According to r²SCAN, RbFe2As2 [#139] has a magnetic moment of 0.00 μB per atom.
At the r²SCAN level, KPt2ScS6 [#12] shows a bulk modulus B of 29 GPa.
At the r²SCAN level, Tm3SiN [Cmcm] (remark: 4f moments left out) shows a maximum local magnetic moment of 0.05 μB, a magnetization of 0.02 T and a magnitude of the spin polarisation P at the Fermi energy of 9 %.
According to r2SCAN+U+V (U and V by linear response), LiV2F6 [#163] (element: V) has a maximum local magnetic moment (r2SCAN+U+V) of 2.31 μB.